Calculated properties

crystal & symmetry & case & theory & remark & result & experiment \\
\hline
ordered GeTe$_{0.25}$S$_{0.75}$ & P$\bar{1}$, triclinic & - & r²SCAN+D4 & - & volume 24 Å³ per atom & - \\
CsBiCdTe$_{3}$ & Cmcm, orthorhombic & - & HSE06 & - & theoretical least direct gap 1.50 eV; theoretical band gap with spin-orbit coupling 0.71 eV & - \\
zinc aluminum sulfide & I$\bar{4}$, tetragonal & - & r²SCAN+rVV10 & - & density 2.86 g/cm³; energy above competing phases 21 meV/atom; cohesive energy 4.27 eV/atom & ZnAl2S4 (β', P63mc): density = 2.63 g/cm³ (298 K) \\
PtSi$_{15}$B$_{8}$P$_{8}$ & C2, monoclinic & (11$\bar{2}$) surface & r2SCAN & perhaps lowered by a distortion & surface energy 1.4 J/m² & - \\
In2Ti2O7 & C2/m & - & r²SCAN+rVV10 & - & bulk modulus 142 GPa & - \\
orthorhombic iridium monosilicide & - & (010) surface, sites: 2 & RPA, on RPBE's structures & - & adsorption energy of CO in the RPA -1.55 eV & - \\
Y$_{2}$Bi$_{2}$As$_{2}$Se$_{3}$ & P$\bar{3}$m1, trigonal & (0001) surface & r²SCAN+D4 & - & surface energy 0.1 J/m² & - \\
ScPd8 & I4/mmm & - & r²SCAN+rVV10 & - & shear modulus 58 GPa; Young's modulus 158 GPa & - \\